Calculated properties

| Crystal | Case | Method | Remark | Binding energy E_b of the germanium 3d5/2 level with respect to the vacuum level of the surface without adsorbates (calibrated to one measured line) [eV] | Ge 3d5/2 chemical shift referenced to the substrate's own Ge 3d5/2 line [eV] |
|---|---|---|---|---|---|
| bare (100)-oriented germanium surface with asymmetric dimers in a primitive (2×2) pattern | surface Ge atom (bonded to 3 Ge, and to Hf of the adsorbate; 0.2 Å below the adsorbate-free surface's top heavy atom; one of 2 alike) beside intact adsorbed Hf(NMe2)4, coverage 0.78 per nm² | PBEsol ΔSCF on r2SCAN+rVV10 geometries | its lab check passed, but had no case like this; a 3p hole stands in for the 3d one | 33.30 | -0.52 |